DFT results

Q: What does DD-r2SCAN give for the scandium-fluorine pair (ScHf–FO) in m-hafnia (in its lowest form at each charge) (remark: the supercell may bias an open shell's anisotropy; not checked against measurements)?
A: The lowest eigenvalue of the elastic dipole tensor in charge state +1, with the Fermi level at the VBM (positive for lattice expansion) is -0.9 eV, the intermediate principal value of the elastic dipole tensor (positive = expansive) for charge state +1, Fermi level at the VBM is 0.6 eV and the largest principal value of the elastic dipole tensor in charge state +1 with the Fermi level at the VBM (positive for lattice expansion) is 1.7 eV.